adsorbed CH3OH on Al-terminated RuAl(100) was studied in rev-vdW-DF2 (remark: this method missed its lab check), where its surface binding energy of the adsorbate, Eb (negative if bound) equals -0.77 eV and its formation energy E_f with respect to gaseous CH4, H2O and H2 equals 0.41 eV.

Within RPBE-D3//r2SCAN+rVV10, fluorinated m-ZrO2(-111) (18.0 F/nm²) with adsorbed ClF3 (adsorbed as the whole molecule, 0.75 per square nanometre) (remark: not checked against measurements; partly dissociated, with a bond stretched by over 18%; the surface is metastable, as it has a lower form; a bond of the surface opens) is found to have an adsorption energy, negative when adsorption is favourable of -0.36 eV.

adsorbed NbCl5 on Si-terminated NbSi2(10-12) was studied in r2SCAN+rVV10//rev-vdW-DF2 (remark: the same calculation in rev-vdW-DF2 missed its lab check), where its surface binding energy of the adsorbate, Eb (negative if bound) equals -2.65 eV and its E_form (ref. Nb(s), HCl(g), H2(g)) equals -6.39 eV.

Within vdW-DF2, SiH2 adsorbed on the clean Ru(0001) surface (adsorbed as the whole molecule, 0.99 per square nanometre) (remark: the same calculation in r2SCAN+rVV10 missed its lab check; partly dissociated, with a bond stretched by over 18%; at best metastable, as a reacted form is lower in r2SCAN+rVV10) is found to have an adsorption energy, negative when adsorption is favourable of -3.43 eV.

AlMe3 adsorbed on bare β-Ga2O3(010) (adsorbed as the whole molecule, 0.73 per square nanometre) was studied in ωB97M-V//r2SCAN+rVV10 (remark: not checked against measurements; partly dissociated, with a bond stretched by over 18%; counts from the monomer, though the vapour can be largely dimers; the surface is metastable, as it has a lower form; at best metastable, as a reacted form is lower in r2SCAN+rVV10), where its adsorption energy, negative when adsorption is favourable equals -2.73 eV.

SiHMe3 adsorbed on amorphous InGaZnO4 with 6.9 OH per nm² (adsorbed as the whole molecule, 0.86 per square nanometre) was studied in RPBE-D3//r2SCAN+rVV10 (remark: not checked against measurements; one small patch, and a learned potential made the glass; the surface is metastable, as it has a lower form), where its adsorption energy, negative when adsorption is favourable equals -0.69 eV.

Within RPBE-D3//r2SCAN+rVV10, Mo(CO)6 on the siloxane-terminated α-quartz SiO2(0001) surface (adsorbed as the whole molecule, 0.70 per square nanometre) (remark: not checked against measurements) is found to have an adsorption energy, negative when adsorption is favourable of -0.39 eV.

CoCp(CO)2 adsorbed on bare W(110) (adsorbed as the whole molecule, 0.88 per square nanometre) was studied in r2SCAN+rVV10 (remark: this method missed its lab check; at best metastable, as a reacted form is lower in r2SCAN+rVV10), where its adsorption energy, negative when adsorption is favourable equals -4.70 eV.

SiMe3(OEt) adsorbed on TiN(111), with a full layer of O in the places of the next N (coverage 1.08 per nm², intact) was studied in vdW-DF2 (remark: not checked against measurements; an idealized termination; a bond of the surface opens), where its adsorption energy, negative when adsorption is favourable equals -1.48 eV.

CO on beta-Si3N4 (0001) having 6.0 OH/nm² plus 6.0 NH/nm² (adsorbed as the whole molecule, 0.67 per square nanometre) was studied in rev-vdW-DF2//r2SCAN+rVV10 (remark: not checked against measurements; the surface is metastable, as it has a lower form), where its adsorption energy, negative when adsorption is favourable equals -0.16 eV.

SiH3CH3 adsorbed on CsCl-type RuSi(110) with Ru/Si termination was studied in RPBE//rev-vdW-DF2 (remark: the same calculation in rev-vdW-DF2 missed its lab check), where its surface binding energy of the adsorbate, Eb (negative if bound) equals -0.89 eV and its formation energy E_f with respect to gaseous CH4, SiH4 and H2 equals -0.56 eV.

Within RPA+rSE@PBEsol//r2SCAN+rVV10, clean GaN(10-10) with adsorbed HfCl4 (adsorbed as the whole molecule, 1.01 per square nanometre) (remark: not checked against measurements) is found to have an adsorption energy, negative when adsorption is favourable of -3.91 eV.

Within r2SCAN+rVV10, InCl3(ads) on surface-fluorinated α-phase Al2O3(0001) with 15.3 bridging F per 100 Å² (adsorbed as the whole molecule, 0.73 per square nanometre) (remark: not checked against measurements; counts from the monomer, though the vapour can be largely dimers) is found to have an adsorption energy, negative when adsorption is favourable of -0.49 eV.

the Al(CH3)Cl2 adsorbate on the Al/Rh-terminated RhAl(110) facet was studied in r2SCAN+rVV10//rev-vdW-DF2 (remark: the same calculation in rev-vdW-DF2 missed its lab check; some starts fell apart, so it may be short-lived), where its surface binding energy of the adsorbate, Eb (negative if bound) equals -2.07 eV and its ΔEf [Al(s), CH4(g), HCl(g), H2(g) reference] equals -3.62 eV.

Si2H6 adsorbed on a silicon-terminated C54 TiSi2(111) surface already carrying 3.7 N(CH3)2 per square nanometer (slab cell with a surface area of 1.36 nm²) was studied in rev-vdW-DF2 (remark: this method missed its lab check on clean surfaces; an adsorbed state may be short-lived; it may split as it lands), where its surface binding energy of the adsorbate, Eb (negative if bound) equals -0.33 eV.

Within RPBE//rev-vdW-DF2, ZnCl2 on Ir(111) (remark: the same calculation in rev-vdW-DF2 missed its lab check) is found to have a surface binding energy of the adsorbate, Eb (negative if bound) of -0.56 eV and an E_form (ref. Zn(s), HCl(g), H2(g)) of -1.62 eV.

TaF5 adsorbed on Al-terminated Al3Ta(110) was studied in RPBE//rev-vdW-DF2 (remark: the same calculation in rev-vdW-DF2 missed its lab check), where its surface binding energy of the adsorbate, Eb (negative if bound) equals -0.88 eV and its E_form (ref. Ta(s), HF(g), H2(g)) equals -6.14 eV.

Within optB88-vdW//rev-vdW-DF2, CH3C(CH2)NH2 adsorbed on Al-terminated θ-CuAl2(001) (remark: the same calculation in rev-vdW-DF2 missed its lab check) is found to have a surface binding energy of the adsorbate, Eb (negative if bound) of -1.89 eV and a formation energy E_f with respect to gaseous CH4, NH3 and H2 of 1.33 eV.

Within RPBE-D3//r2SCAN+rVV10, TMA on Si(111) whose top Si atoms each carry one H (adsorbed as the whole molecule, 0.87 per square nanometre) (remark: not checked against measurements; counts from the monomer, though the vapour can be largely dimers) is found to have an adsorption energy, negative when adsorption is favourable of -0.41 eV.

atomic N adsorbed on aminated monoclinic HfO2(001), with 3.8 bridging NH2 and 3.8 bridging OH per nm² (coverage 0.95 per nm²) was studied in r2SCAN+rVV10 (remark: not checked against measurements; the surface is metastable, as it has a lower form; at best metastable, as a reacted form is lower in r2SCAN+rVV10; a bond of the surface opens), where its adsorption energy, negative when adsorption is favourable equals -1.57 eV and its adsorption energy using one-half the total energy of free N2 as the zero equals 3.22 eV.

Within optB88-vdW//rev-vdW-DF2, AlCpI2 adsorbed on Al-terminated Al3Ti(110) (remark: the same calculation in rev-vdW-DF2 missed its lab check; some starts fell apart, so it may be short-lived) is found to have a surface binding energy of the adsorbate, Eb (negative if bound) of -2.41 eV and a ΔEf [Al(s), CH4(g), HI(g), H2(g) reference] of 1.27 eV.

POF3 on Mo(110) was studied in rev-vdW-DF2 (remark: this method missed its lab check), where its surface binding energy of the adsorbate, Eb (negative if bound) equals -1.75 eV and its energy of formation from H2O(g), PH3(g), HF(g) and H2(g) equals -3.50 eV.

Within rev-vdW-DF2, MoF6 adsorbed on Si-terminated tetragonal MoSi2(112) precovered with 9.7 F per nm² (1.24 nm² cell) (remark: this method missed its lab check on clean surfaces; the surface itself rearranges; the layer rearranges into a higher form than its reference, and a lower one may exist; an adsorbed state may be short-lived; may include a further rebuilding of the surface) is found to have a surface binding energy of the adsorbate, Eb (negative if bound) of -0.75 eV.

SiMe2(NMe2)2 adsorbed on 4H-SiC(0001), with one OH on each top Si atom (coverage 1.02 per nm², intact) was studied in RPBE-D3//r2SCAN+rVV10 (remark: not checked against measurements; an idealized termination), where its adsorption energy, negative when adsorption is favourable equals -0.55 eV.

atomic Cl adsorbed on fluorinated wurtzite ZnO(10-10), with 11.9 F per nm² (coverage 0.75 per nm²) was studied in HSE06-D3//r2SCAN+rVV10 (remark: not checked against measurements; the program warned about an electronic state; the gap nearly closes, so it's sensitive to the cell and method; the surface is metastable, as it has a lower form; a bond of the surface opens), where its adsorption energy, negative when adsorption is favourable equals -0.46 eV and its adsorption energy using one-half the total energy of free Cl2 as the zero equals 0.85 eV.

the IrF3 adsorbate on the Al/Ir-terminated IrAl(110) facet was studied in optB88-vdW//rev-vdW-DF2 (remark: the same calculation in rev-vdW-DF2 missed its lab check), where its surface binding energy of the adsorbate, Eb (negative if bound) equals -5.43 eV and its E_form (ref. Ir(s), HF(g), H2(g)) equals -0.20 eV.

VO(OiPr)3 adsorbed on bare Cu(111) (adsorbed as the whole molecule, 0.67 per square nanometre) was studied in rev-vdW-DF2 (remark: the same calculation in r2SCAN+rVV10 missed its lab check), where its adsorption energy, negative when adsorption is favourable equals -1.34 eV.

Within r2SCAN+rVV10, SiH2Cl2 adsorbed on Si0.5Ge0.5(100) terminated by OH at every dimer Si and H at every dimer Ge, on alternating sides of the row (adsorbed as the whole molecule, 0.82 per square nanometre) (remark: not checked against measurements; one random arrangement of the alloy) is found to have an adsorption energy, negative when adsorption is favourable of -0.51 eV.

BF3 over hydroxylated h-La2O3(0001) (hexagonal, 10.0 OH per nm²) (adsorbed as the whole molecule, 0.83 per square nanometre) was studied in RPBE-D3//r2SCAN+rVV10 (remark: not checked against measurements; one of several forms of this termination; the surface is metastable, as it has a lower form), where its adsorption energy, negative when adsorption is favourable equals -1.99 eV.

adsorbed Zn(C2H5)(hfac) on rhodium (111) (hfac: hexafluoroacetylacetonate) was studied in RPBE//rev-vdW-DF2 (remark: the same calculation in rev-vdW-DF2 missed its lab check), where its surface binding energy of the adsorbate, Eb (negative if bound) equals 0.13 eV and its formation energy (reference states: Zn(s), CH4(g), H2O(g), HF(g), H2(g)) equals 12.99 eV.

Within optB88-vdW//rev-vdW-DF2, CO adsorbed on Si-terminated CoSi2(111) precovered with 2.7 Co per nm² (slab cell with a surface area of 1.12 nm²) (remark: the same calculation in rev-vdW-DF2 missed its lab check on clean surfaces; the program warned about an electronic state) is found to have a surface binding energy of the adsorbate, Eb (negative if bound) of -2.06 eV and an adsorption energy difference from the bare surface (positive if weaker) of -0.61 eV.

BuSH adsorbed on bare NiSi(010), in the setting Pnma, whose b is the shortest axis (adsorbed as the whole molecule, 0.89 per square nanometre) was studied in r2SCAN+rVV10 (remark: not checked against measurements; the thin slab distorts; the surface is metastable, as it has a lower form; at best metastable, as a reacted form is lower in r2SCAN+rVV10), where its adsorption energy, negative when adsorption is favourable equals -1.36 eV.